Calculated properties

At the GGA-PBEsol level, the (101) Ag5Cu4 surface in I4/mmm (film 11.3 angstroms in thickness) shows a density of states within about 0.2 eV of the Fermi level of 0.302 states/eV per atom.
According to r²SCAN, the (001) TiMoSi surface in Pnma (film 16.1 angstroms in thickness) has a density of states within about 0.2 eV of the Fermi level of 0.590 states/eV per atom.
At the HSE level, the (110) YScCu surface in I4mm (film 11.7 angstroms in thickness) shows a density of states within about 0.2 eV of the Fermi level of 0.866 states/eV per atom.
At the optB88-vdW level, Ni6SnTe2 in I4mm shows a density of states within about 0.2 eV of the Fermi level of 0.630 states/eV per atom.
At the GGA-PBEsol level, a (0001) slab of MgAg3In3 (film thickness ~11 Å, plane indexed on the ordered lattice, Sn replacing the outermost In atoms) (remark: doubtful) shows a density of states within about 0.2 eV of the Fermi level of 0.623 states/eV per atom.
According to r²SCAN, the (110) Zr4AgZn surface in P4/mmm (film 4.6 angstroms in thickness) has a density of states within about 0.2 eV of the Fermi level of 1.303 states/eV per atom.
According to r²SCAN, the (100) ZrCuSi2 surface in P4/nmm (film 5.5 angstroms in thickness) has a density of states within about 0.2 eV of the Fermi level of 0.503 states/eV per atom.
According to r²SCAN, the (11-20) RhCoCu2Al6 surface in P3m1 (film 6.1 angstroms in thickness) has a density of states within about 0.2 eV of the Fermi level of 0.554 states/eV per atom.